Computed values

When BaYCuTe₂Se in Cmcm (at 300 K) is calculated with r2SCAN+rVV10, the phonon frequency below which 50% of the heat is carried for a grain size of 100 nm is 43 cm^-1 and the phonon frequency below which 90% of the heat is carried for a grain size of 100 nm is 118 cm^-1.
When MgZnSe2 in Pmn21 (at 300 K) is calculated with r2SCAN+rVV10, the phonon frequency below which 50% of the heat is carried for a grain size of 100 nm is 64 cm^-1 and the phonon frequency below which 90% of the heat is carried for a grain size of 100 nm is 116 cm^-1.
When KBa₄Sb₃O in I4/mcm (at 600 K) is calculated with r2SCAN+rVV10, the phonon frequency below which 50% of the heat is carried for a grain size of 100 nm is 32 cm^-1 and the phonon frequency below which 90% of the heat is carried for a grain size of 100 nm is 101 cm^-1.
We ran r2SCAN+rVV10 on CuPt3O8 in R-3m (at 300 K) and found that its phonon frequency below which 50% of the heat is carried for a grain size of 100 nm is 95 cm^-1 and its phonon frequency below which 90% of the heat is carried for a grain size of 100 nm is 239 cm^-1.
We ran r²SCAN on stenonite (Sr₂Al(CO₃)F₅) (at 300 K) and found that its phonon frequency below which 50% of the heat is carried for a grain size of 100 nm is 50 cm^-1 and its phonon frequency below which 90% of the heat is carried for a grain size of 100 nm is 146 cm^-1.
We ran r2SCAN+rVV10 on K2Pd2USe4 in C2/m (at 300 K) and found that its phonon frequency below which 50% of the heat is carried for a grain size of 100 nm is 36 cm^-1 and its phonon frequency below which 90% of the heat is carried for a grain size of 100 nm is 105 cm^-1.
We ran r2SCAN+rVV10 on K₂AgAs in Cmcm (at 300 K) and found that its phonon frequency below which 50% of the heat is carried for a grain size of 100 nm is 44 cm^-1 and its phonon frequency below which 90% of the heat is carried for a grain size of 100 nm is 113 cm^-1.
When Hg₂SiTe₄ in I4̄ (at 300 K) is calculated with r2SCAN+rVV10, the phonon frequency below which 50% of the heat is carried for a grain size of 100 nm is 23 cm^-1 and the phonon frequency below which 90% of the heat is carried for a grain size of 100 nm is 45 cm^-1.
When InF₃ in R3̄c (at 300 K) is calculated with r²SCAN, the phonon frequency below which 50% of the heat is carried for a grain size of 100 nm is 60 cm^-1 and the phonon frequency below which 90% of the heat is carried for a grain size of 100 nm is 256 cm^-1.
We ran r²SCAN on huntite-type GdAl₃(BO₃)₄ (at 300 K) and found that its phonon frequency below which 50% of the heat is carried for a grain size of 100 nm is 137 cm^-1 and its phonon frequency below which 90% of the heat is carried for a grain size of 100 nm is 316 cm^-1.
We ran r²SCAN on HoHO in F4̄3m (at 600 K) and found that its phonon frequency below which 50% of the heat is carried for a grain size of 100 nm is 112 cm^-1 and its phonon frequency below which 90% of the heat is carried for a grain size of 100 nm is 186 cm^-1.
We ran r2SCAN+rVV10 on AgCrP₂Se₆ in C2 (at 300 K) and found that its phonon frequency below which 50% of the heat is carried for a grain size of 100 nm is 28 cm^-1 and its phonon frequency below which 90% of the heat is carried for a grain size of 100 nm is 102 cm^-1.
We ran r²SCAN on BiPdSbO₆ in P312 (at 600 K) and found that its phonon frequency below which 50% of the heat is carried for a grain size of 100 nm is 77 cm^-1 and its phonon frequency below which 90% of the heat is carried for a grain size of 100 nm is 272 cm^-1.
When CdInSbSe in R3m (at 300 K) is calculated with r2SCAN+rVV10, the phonon frequency below which 50% of the heat is carried for a grain size of 100 nm is 38 cm^-1 and the phonon frequency below which 90% of the heat is carried for a grain size of 100 nm is 79 cm^-1.
When SrCaMgSbAs in Cmc2₁ (at 300 K) is calculated with r2SCAN+rVV10, the phonon frequency below which 50% of the heat is carried for a grain size of 100 nm is 56 cm^-1 and the phonon frequency below which 90% of the heat is carried for a grain size of 100 nm is 109 cm^-1.
When ordered Ba₀.₂Sr₀.₈O in C2/m (at 300 K) is calculated with r²SCAN, the phonon frequency below which 50% of the heat is carried for a grain size of 100 nm is 71 cm^-1 and the phonon frequency below which 90% of the heat is carried for a grain size of 100 nm is 228 cm^-1.
We ran r2SCAN+U on Sr₂Mn₃(HPO₄)₂(PO₄)₂ in P2₁/c (at 300 K) and found that its phonon frequency below which 50% of the heat is carried for a grain size of 100 nm is 50 cm^-1 and its phonon frequency below which 90% of the heat is carried for a grain size of 100 nm is 248 cm^-1.
We ran r²SCAN on spinel MgCr₂S₄ (at 300 K) and found that its phonon frequency below which 50% of the heat is carried for a grain size of 100 nm is 95 cm^-1 and its phonon frequency below which 90% of the heat is carried for a grain size of 100 nm is 235 cm^-1.
We ran r²SCAN on BiMgVO₅ in P2₁/c (at 300 K) and found that its phonon frequency below which 50% of the heat is carried for a grain size of 100 nm is 49 cm^-1 and its phonon frequency below which 90% of the heat is carried for a grain size of 100 nm is 240 cm^-1.
When CaSc₂VO₆ in P1 (at 300 K) is calculated with r2SCAN+U, the phonon frequency below which 50% of the heat is carried for a grain size of 100 nm is 90 cm^-1 and the phonon frequency below which 90% of the heat is carried for a grain size of 100 nm is 245 cm^-1.
When SrRh₂(SeO₃)₄ in P2/m (at 600 K) is calculated with r²SCAN, the phonon frequency below which 50% of the heat is carried for a grain size of 100 nm is 68 cm^-1 and the phonon frequency below which 90% of the heat is carried for a grain size of 100 nm is 236 cm^-1.
We ran r2SCAN+U on BaDy₂MnO₅ in Pnma (at 300 K) and found that its phonon frequency below which 50% of the heat is carried for a grain size of 100 nm is 57 cm^-1 and its phonon frequency below which 90% of the heat is carried for a grain size of 100 nm is 241 cm^-1.
We ran r²SCAN on Cr₄GeS₈ in F4̄3m (at 300 K) and found that its phonon frequency below which 50% of the heat is carried for a grain size of 100 nm is 77 cm^-1 and its phonon frequency below which 90% of the heat is carried for a grain size of 100 nm is 160 cm^-1.
When NaSr₃SbO₆ in R3̄c (at 600 K) is calculated with r²SCAN, the phonon frequency below which 50% of the heat is carried for a grain size of 100 nm is 72 cm^-1 and the phonon frequency below which 90% of the heat is carried for a grain size of 100 nm is 221 cm^-1.